Formula, Symmetry, System, Theory, Result
Sc2Cu5Ga3, R-3m, spin-orbit: if heavy, r²SCAN, "Allen-Dynes logarithmic average frequency ωln (r2SCAN, any SOC correction included) 12.2 meV; clean-limit London penetration depth (r2SCAN, with any spin-orbit correction) 53 nm; r2SCAN superconducting coherence length in the clean limit, including any spin-orbit correction 1288 nm; electron–phonon coupling constant times mean square phonon energy (r2SCAN, including any spin–orbit correction) 112 meV²; thermodynamic critical field Hc at 0 K 4 mT"
LaZnPO, P4/nmm, -, r²SCAN's bands fitted to HSE06's (with spin-orbit coupling), HSE06+SOC band gap of the bands used 1.37 eV
CsLiZnS2, I-4m2, -, r²SCAN+rVV10, formation energy from the elements -1.36 eV/atom
(210)-oriented NiPtSi2 surface, P21/m, spin polarisation off, r²SCAN, electron work function 5.17 eV